[DFT (r2SCAN)] Pb2TeS (P4/mmm): calculated energy gap = 0.31 eV
[MACE-MPA-0 (machine-learned potential)] Sc3CuS3Te2 (No. 189): enthalpy of formation = -1.02 eV/atom
[DFT (PBE)] B31 NiSi (remark: doubtful: it includes the strain energy of another functional's geometry): enthalpy of formation = -0.48 eV/atom [lab value: formation enthalpy -20.6 kcal/mol, or -0.447 eV/atom (298 K)]
[PBE+D3(BJ)] BiSbTe3 (No. 166), ultrathin sheet, 2 layers: cleavage energy = 0.48 J/m2
[WC] zinc-blende InSb (F-43m), (110) surface, 9.2 Å film (remark: doubtful: it includes the strain energy of another functional's geometry): E_surf = 0.46 J/m2
[DFT (PBEsol)] HfTi (No. 12): mean Hf–neighbor distance (12 nearest neighbors) = 3.011 Å, mean Ti–neighbor distance (12 nearest neighbors) = 2.999 Å
[PET-OMAD-S+D3(BJ) (machine-learned potential)] beta-Ga2Se3 (Cc): enthalpy of formation = -0.53 eV/atom [lab value: Ga2Se3 (phase not stated): formation enthalpy -405.85 kJ/mol (298 K)]
[DFT (LDA)] Sb4SeTe5 (C2/m), sheet, 2 layers: calculated min. direct gap = 0.366 eV
[DFT (r2SCAN)] CoNiAl2 (P4/mmm), Pt substituting for Co, 25% Pt: N(E) within ~0.4 eV of EF = 0.332 states/eV per atom, spin polarization ratio near the Fermi energy = 6.95 %, net spin magnetisation per cell = 2.981 μB, largest local magnetic moment (spin contribution) = 1.059 μB
[DFT (r2SCAN)] AlB3N2P2 (Cm): atomic volume = 10.1 Å³/atom
[PET-OMat-S (machine-learned potential)] CoNi3 (No. 139), (100) surface plane, 6.9 Å film: E_surf = 2.48 J/m2
[DFT (PBEsol)] ScIn3N4 (No. 123), under -3% of biaxial strain in the (001) plane: unit-cell parameter a = 4.475 Å, c lattice constant = 4.726 Å
[PW91] Cu2NiSn (Pmmn), (100) surface, 6.4 Å film (remark: doubtful: it includes the strain energy of another functional's geometry): E_surf = 1.16 J/m2
[EAM (force field)] Fe4Ni (No. 87): atomic volume = 11.4 Å³/atom
[r²SCAN+D3(BJ)] MgZn2S3 (No. 156), neutral S self-interstitial, 24-atom cell, from the pure elements (remark: doubtful: it includes the strain energy of another functional's geometry): defect formation enthalpy ΔHf = 1.82 eV
[HSE06@PBE] Zn2SSe (R3m), (11-20) surface, 3.9 Å film: calculated min. direct gap = 3.713 eV
[DFT (PBEsol)] Si2CGe (No. 156), (11-20) surface plane, 6.8 Å film: conduction band minimum below the vacuum level = 4.40 eV
[DFT (LDA)] zinc-blende GaP (F-43m): calculated energy gap = 1.29 eV [lab value: band gap 2.24 eV (p-type)]
[PBE+D3(BJ)] NbSnS4 (No. 10): atomic volume = 21.1 Å³/atom
[DFT (LDA)] rutile (TiO2), (001) surface plane, 5.8 Å film: conduction band minimum below the vacuum level = 4.34 eV [lab value: TiO2 (rutile, P42/mnm): electron affinity 3.9 eV (approximate)]
[PBE+D3(BJ)] Ga4Se3S (No. 156), Pb-on-Ga substitution (site 3 of 4), 25% Pb: unit-cell parameter a = 3.766 Å, c lattice constant = 16.12 Å, mean dopant–neighbour distance over the 4 closest atoms = 2.862 Å
[DFT (PBEsol)] NaZnH3 (No. 221): N(E) within ~0.4 eV of EF = 0.061 states/eV per atom
[WC] ScTeI, ultrathin sheet (remark: doubtful): conduction band minimum below the vacuum level = 4.55 eV
[DFT (PBEsol)] LaTeCl (No. 129), Ba-on-La substitution, 12.5% Ba: calculated largest Eg near the Fermi energy = 0.622 eV, calculated highest occupied to lowest unoccupied eigenvalue gap = 0.000 eV